Computed values

Crystal & Space group & Theory & Remark & Result \\
\hline
Mg8Sn2Se5STe4 & Pm & GGA-PBEsol & - & hole mass (harmonic mean over directions) 0.549 m_e; median energy of the optical transitions 3.715 eV; energy of mixing from Mg4SnS3Te2 and Mg4SnSe3Te2 in the R3m structure 1.265 meV/atom \\
At$_{2}$Br & #5 & DFT-LDA & - & hole mass (harmonic mean over directions) 0.373 m_e \\
Mg$_{2}$Cd$_{2}$ZnS$_{5}$ & #8 & PBEsol+D3 & doubtful & hole mass (harmonic mean over directions) 0.496 m_e \\
Cs$_{2}$PdTe$_{2}$ & #55 & r²SCAN & - & hole mass (harmonic mean over directions) 2.065 m_e; shear modulus (Hill average) 7.30 GPa; Young's modulus (Hill average) 19.75 GPa; Poisson's ratio (Hill average) 0.353; longitudinal speed of sound in a polycrystal 2.440 km/s; transverse speed of sound in a polycrystal 1.162 km/s \\
B1 aluminium nitride & - & HLE16 & - & hole mass (harmonic mean over directions) 0.618 m_e \\
Ba$_{2}$Na$_{2}$SeSF$_{2}$ & #74 & vdW-DF2 & - & hole mass (harmonic mean over directions) 1.121 m_e \\
NaCaClBr$_{2}$ & #63 & GGA-PBEsol & - & hole mass (harmonic mean over directions) 1.274 m_e; shear modulus (Hill average) 8.34 GPa; Young's modulus (Hill average) 22.32 GPa; Poisson's ratio (Hill average) 0.338; longitudinal speed of sound in a polycrystal 3.277 km/s \\
ordered Hg$_{0.5}$Zn$_{0.5}$S & #33 & GGA-PBEsol & - & hole mass (harmonic mean over directions) 0.229 m_e; shear modulus (Hill average) 23.78 GPa; Young's modulus (Hill average) 63.96 GPa; Poisson's ratio (Hill average) 0.345; longitudinal speed of sound in a polycrystal 4.017 km/s \\